## SiGe (0001) (R-3m), H-capped slab of thickness 19.4 Å
DFT (PBE) results
centre-to-centre vertical distance between the film's highest and lowest atoms other than hydrogen: 16.84 angstrom
closest contact distance among atoms other than hydrogen: 2.360 angstrom